At the PET-OMAD-S (machine-learned potential) level, CsRbLiRhBr6 in P3m1 shows a bulk modulus of 11 GPa.

According to PET-OMAD-S (machine-learned potential), In5P3Sb2 in R3m has a bulk modulus of 53 GPa.

According to DFT-PBEsol, VFe2ScN in P4/mmm has a bulk modulus of 185 GPa.

At the PET-MAD-S 1.6+D3(BJ) (machine-learned potential) level, KAgCdS2 in P2/c shows a bulk modulus of 23 GPa.

At the PET-OMAD-S (machine-learned potential) level, NbRhSb in F-43m shows a bulk modulus of 136 GPa.

According to DFT-HSE06, RhNiZn2 in P4/mmm has a bulk modulus of 170 GPa.

At the MACE-MPA-0 (machine-learned potential) level, Zr2MoCN in C2 shows a bulk modulus of 206 GPa.

At the MACE-MPA-0 (machine-learned potential) level, ordered YZn2Al1.5Ga0.5 in C222 shows a bulk modulus of 86 GPa.

According to DFT-PBEsol, Sr2Nb2O7 in C2/m has a bulk modulus of 83 GPa.

At the MACE-MPA-0+D3(BJ) (machine-learned potential) level, BiSb3Te6 in Pm shows a bulk modulus of 38 GPa. In experiments on Bi0.5Sb1.5Te3 (alloy, R-3m), the bulk modulus is 43.7 GPa (initial sample before powdering, 4 mass% excess Te, ultrasonic).

At the Stillinger-Weber (force field) level, CdZn3SeTe3 in R3m shows a bulk modulus of 59 GPa.

According to MACE-MPA-0 (machine-learned potential), CuInSn2O6 in R3 has a bulk modulus of 112 GPa.

According to HSE06+D3(BJ), Zn3CuO4 in Pm-3m has a bulk modulus of 204 GPa.

According to GAM, Ba2Sr2P2O in I4/mmm has a bulk modulus of 44 GPa.

At the PET-OMAD-S (machine-learned potential) level, MgSc3N in Pm-3m shows a bulk modulus of 94 GPa.

At the DFT-PBEsol level, SiO2 in Ama2 shows a bulk modulus of 23 GPa. Experimentally, SiO2 (amorphous) has a bulk modulus of 36.5 GPa (isothermal).

At the DFT-HSE06 level, SrScAl2 in Amm2 shows a bulk modulus of 42 GPa.

According to DFT-PBEsol, MgYScCo2 in I-4m2 has a bulk modulus of 90 GPa.

According to DFT-PBEsol, WCrN in P4/nmm has a bulk modulus of 347 GPa.

According to PET-OMat-S (machine-learned potential), Na2Li2SSe in P4mm has a bulk modulus of 32 GPa.

According to DFT-PBEsol, Ba4TlIn3Sb4 in Cm has a bulk modulus of 33 GPa.

At the DFT-PBEsol level, MgYInCu in F-43m shows a bulk modulus of 68 GPa.

According to DFT-PBEsol, Al4AsSe3 in I4/mmm has a bulk modulus of 77 GPa.

According to DFT-PBEsol, ordered Sc3Sn0.5Si0.5O in Fm-3m has a bulk modulus of 115 GPa.

According to PET-OMAD-S (machine-learned potential), Ga5N2P3 in Imm2 has a bulk modulus of 102 GPa.

According to DFT-PBEsol, Ca2AuAg in P4/mmm has a bulk modulus of 50 GPa.

At the PET-OMAD-S+D3(BJ) (machine-learned potential) level, Bi2Sb2S3Se3 in R3m shows a bulk modulus of 43 GPa.

According to DFT-PBEsol, AuSnSb in P3m1 has a bulk modulus of 65 GPa.

At the DFT-HSE06 level, Zr2InMg in P4/mmm shows a bulk modulus of 79 GPa.

At the DFT-PBEsol level, ZnPb5Se6 in C2/m shows a bulk modulus of 52 GPa.

At the PET-OMAD-S (machine-learned potential) level, AgCdHgGaTe4 in I-4 shows a bulk modulus of 44 GPa.

According to DFT-PBEsol, ordered Ta0.25Nb1.75Mo in I4/mmm has a bulk modulus of 214 GPa.